Simulation summary

With r²SCAN, we obtain for neutral Al_{Zr} (14-fold site) in tetragonal ordered ZrPdAgIn0.5Al0.5 (space group P-4m2, #115) (32 atoms/cell) a mean radial displacement of the defect's first coordination shell (positive outward) of -0.057 Å and a maximum host-atom displacement Δr_max of 0.331 Å.
With r²SCAN, we obtain for neutral v_{Ca} (14-fold site) in orthorhombic InCa5Si2 (space group Fmmm, #69) (32 atoms/cell) a mean radial displacement of the defect's first coordination shell (positive outward) of -0.059 Å and a maximum host-atom displacement Δr_max of 0.231 Å.